DFT results

According to r2SCAN, NbV$_{2}$C [P6$_{3}$/mmc] has an average surface energy of the equilibrium crystal shape of 2.59 J/m^2, an area fraction of the dominant facet family in the Wulff shape of 31 %, an ECS flatness of 1.012, an elongation of the Wulff shape of 1, a sphericity of the equilibrium crystal shape of 0.95 and a formation energy E$_{f}$ of 5 nm NPs of -0.046 eV/atom.